Relaxed structures from a DFT study of the gas-phase ligand exchange Mo(CH2CHCH2)4 + Al(CH3)3 → Mo(CH2CHCH2)3(CH3) + Al(CH2CHCH2)(CH3)2

They can include metastable forms and fragments. Learned potentials proposed many of the starting structures.

A free molecule (10 C, 18 H and 1 Mo atoms, singlet), relaxed in ωB97X-D3(BJ):
29
pbc="F F F"
Mo -0.017 -0.166 -0.065
C -0.6 1.368 -1.74
H 0.087 2.213 -1.685
H -1.656 1.634 -1.827
C -0.177 0.15 -2.282
H -0.928 -0.543 -2.682
C 1.127 -0.341 -2.025
H 1.382 -1.336 -2.401
H 1.97 0.353 -1.971
C -0.945 1.567 1.187
H -1.316 2.284 0.457
H -1.653 1.293 1.974
C 0.424 1.436 1.457
H 0.714 1.028 2.428
C 1.39 1.527 0.419
H 1.354 2.339 -0.309
H 2.407 1.215 0.683
C 1.565 -1.744 0.318
H 1.12 -2.598 -0.211
H 2.617 -1.56 0.086
C 1.03 -1.362 1.559
H 1.645 -0.785 2.254
C -0.369 -1.477 1.726
H -0.875 -2.367 1.333
H -0.839 -1.047 2.616
C -2.109 -0.626 -0.257
H -1.937 -1.638 -0.7
H -2.692 -0.045 -0.987
H -2.719 -0.773 0.646

The reactants' complex (1 Al, 15 C, 29 H and 1 Mo atoms, singlet), relaxed in ωB97X-D3(BJ):
46
pbc="F F F"
Mo 0.906 1.047 -0.294
C 0.214 1.575 -2.421
H 0.806 2.401 -2.816
H 0.092 0.747 -3.129
C -0.867 1.81 -1.54
H -1.718 1.125 -1.555
C -0.783 2.676 -0.442
H -0.247 3.622 -0.494
H -1.605 2.651 0.278
C 2.038 -0.022 1.399
H 3.073 -0.323 1.2
H 1.428 -0.825 1.817
C 1.839 1.323 1.786
H 2.695 2.001 1.797
C 0.572 1.919 1.857
H -0.295 1.381 2.237
H 0.536 3.003 1.992
C 2.869 0.769 -1.549
H 3.507 -0.095 -1.348
H 2.552 0.876 -2.585
C 3.004 1.873 -0.696
H 3.692 1.757 0.144
C 2.1 2.961 -0.698
H 1.778 3.422 -1.633
H 2.195 3.673 0.13
C 0.989 -1.182 -1.049
H 1.228 -1.379 -2.097
H 1.607 -1.709 -0.325
C -0.325 -0.806 -0.761
H -1.01 -0.696 -1.601
C -0.741 -0.345 0.522
H -0.372 -0.785 1.448
H -1.728 0.121 0.597
Al -2.122 -2.432 0.697
C -3.277 -2.197 -0.882
H -2.793 -2.49 -1.83
H -4.186 -2.818 -0.785
H -3.63 -1.155 -0.994
C -0.719 -3.808 0.686
H 0.114 -3.565 1.37
H -0.287 -3.975 -0.316
H -1.127 -4.777 1.027
C -2.874 -1.907 2.439
H -3.436 -0.958 2.397
H -3.586 -2.677 2.792
H -2.107 -1.806 3.226
